| Formula | Symmetry | Case | Method | Remark | Result |
|---|---|---|---|---|---|
| cubic ordered Zr0.5Ti0.5Zn2 | F-43m, No. 216 | neutral Zn vacancy defect (Vac_Zn), 24-atom cell | v2-sregTM | - | DOS within ~0.4 eV of EF 0.654 states/eV per atom; spin polarization near the Fermi level -4.35 %; largest local magnetic moment (spin contribution) 1.057 Bohr magnetons |
| monoclinic Co9NbTaW | C2, No. 5 | substitutional Ti impurity at the Nb site (Ti_Nb), 1 in 4 | PBEsol | doubtful: it relaxed to a cell whose proportions differ from the given one's by over 8% | DOS within ~0.4 eV of EF 0.961 states/eV per atom |
| Ca4Au5Si3 | Cm | Ge substituting for Si (site 3 of 3), 1 in 9 | r2SCAN+D3(BJ) | - | DOS within ~0.4 eV of EF 0.304 states/eV per atom |
| Y2Pt4Al3Sn | C222 | Cu substituting for Pt (site 1 of 3), 1 in 12 | PBEsol | - | DOS within ~0.4 eV of EF 0.492 states/eV per atom |
| tetragonal CoPdZn6 | P4/mmm, No. 123 | substitutional Fe impurity at the Pd site (Fe_Pd), 1 in 4 | r2SCAN+rVV10 | - | DOS within ~0.4 eV of EF 0.384 states/eV per atom; spin polarization near the Fermi level -29.32 %; M_tot per cell 7.851 Bohr magnetons; largest local magnetic moment (spin contribution) 2.644 Bohr magnetons |
| orthorhombic BiSbSc8Te6 | Fmm2, No. 42 | - | HSE06 | - | DOS within ~0.4 eV of EF 0.432 states/eV per atom; energy relative to the composition-weighted average of Sc4SbTe3 and Sc4BiTe3 in their Pmm2 forms -0.323 meV per atom |
| trigonal C3In2N3Zr8 | P-3m1, No. 164 | - | LDA | - | DOS within ~0.4 eV of EF 0.276 states/eV per atom |
| orthorhombic ordered Zr1.5Ti1.5Au | Pmm2, No. 25 | neutral antisite Ti on the Zr sublattice (Ti_Zr) (site 1 of 2), 32-atom cell | HSE12s | - | DOS within ~0.4 eV of EF 0.709 states/eV per atom |